Calculated properties

When gaseous MoCp(OH)2⁺ (singlet, cation of: (cyclopentadienyl)dihydroxomolybdenum) is calculated with PBE0-D3(BJ)//ωB97X-D3(BJ) (remark: a ground state's spin is unsure), the electronic energy of the triplet relative to the singlet is -0.01 eV.